First-principles data

- amorphous InGaZnO_x (In/Ga/Zn molar ratio 4/2/3), O atom (bonded to 1 In, 2 Ga and 1 Zn; 2.31 Å from the defect) at interstitial H (charge -1; as H on metal; nearest metals Ga at 1.8 Å, In at 1.8 Å, Zn at 2.5 Å, In at 2.8 Å and Ga at 2.8 Å): LAK on r2SCAN geometries (remark: such values missed their lab check; a learned potential made the glass; usually not the lowest form at this charge) nuclear quadrupole coupling constant C_Q of ¹⁷O -2.21 MHz
- amorphous InGaZnO4 of low density (5.24 g/cm³), O atom (bonded to 1 In, 1 Ga and 1 Zn at 1.83 to 2.05 Å) (the lower in coupling of 2 such), defect-free, quenched sample 7: r2SCAN with semicore states (remark: such values missed their lab check; a learned potential made the glass) nuclear quadrupole coupling constant C_Q of ¹⁷O -5.36 MHz
- amorphous InGaZnO_x (In/Ga/Zn molar ratio 10/1/1), O atom (bonded to 4 In; 3.27 Å from the defect) at interstitial H (charge -1; as a hydroxyl; nearest metals In at 2.6 Å, In at 2.6 Å, In at 2.6 Å, In at 2.7 Å and In at 3.4 Å): DFT-r2SCAN (remark: such values missed their lab check; a learned potential made the glass; it may ionize in a larger cell; metals trap two of the electrons, and in HSE06 such forms are almost never as stable as charge +1; the sign means little, as η is near 1) nuclear quadrupole coupling constant C_Q of ¹⁷O 2.47 MHz, electric field gradient asymmetry parameter 0.90
- amorphous InGaZnO_x (In/Ga/Zn molar ratio 1/1/4), O atom (neighbours Zn at 1.91 Å (which has 4 O), Zn at 1.96 Å (4 O), Zn at 2.00 Å (4 O), Zn at 2.11 Å (4 O); 3.46 Å from the defect) at an O vacancy holding one H (charge +1; as H on metal; the missing O was bonded to 4 Zn; nearest metals Zn at 2.1 Å, Zn at 2.3 Å, Zn at 2.4 Å, Zn at 2.6 Å and Zn at 3.3 Å): DFT-r2SCAN (remark: such values missed their lab check; a learned potential made the glass; includes a lasting rearrangement of the glass) nuclear quadrupole coupling constant C_Q of ¹⁷O 1.90 MHz, electric field gradient asymmetry parameter 0.20
- Ga2O3 with an amorphous structure, O atom (bonded to 3 Ga; 2.48 Å from the defect) at interstitial H (charge -1; as a hydroxyl; nearest metals Ga at 2.4 Å, Ga at 2.4 Å, Ga at 2.8 Å, Ga at 3.0 Å and Ga at 3.3 Å): LAK on r2SCAN geometries (remark: such values missed their lab check; a learned potential made the glass; metals trap two of the electrons, and in HSE06 such forms are almost never as stable as charge +1; includes a lasting rearrangement of the glass) nuclear quadrupole coupling constant C_Q of ¹⁷O 4.51 MHz
- amorphous InGaZnO_x (In/Ga/Zn molar ratio 1/4/1), O atom (bonded to 1 In and 2 Ga at 1.85 to 2.03 Å), defect-free, quenched sample 1: DFT-r2SCAN (remark: such values missed their lab check; a learned potential made the glass) nuclear quadrupole coupling constant C_Q of ¹⁷O 5.33 MHz, electric field gradient asymmetry parameter 0.54
- amorphous In-Ga-Zn oxide (In:Ga:Zn = 2:1:1), O atom (bonded to 1 In, 1 Ga and 1 Zn at 1.85 to 2.19 Å), defect-free, quenched sample 3: DFT-r2SCAN (remark: such values missed their lab check; a learned potential made the glass) nuclear quadrupole coupling constant C_Q of ¹⁷O 3.47 MHz, electric field gradient asymmetry parameter 0.47
- amorphous InGaZnO_x (In/Ga/Zn molar ratio 2/1/2), O atom (bonded to 3 In; 3.23 Å from the defect) at an O vacancy holding one H (charge -1; as H on metal; the missing O was bonded to 2 In, 1 Ga and 1 Zn; nearest metals Zn at 1.9 Å, In at 2.0 Å, In at 2.5 Å, Ga at 2.6 Å and Zn at 3.2 Å): LAK on r2SCAN geometries (remark: such values missed their lab check; a learned potential made the glass; metals trap two of the electrons, and in HSE06 such forms are almost never as stable as charge +1) nuclear quadrupole coupling constant C_Q of ¹⁷O 4.64 MHz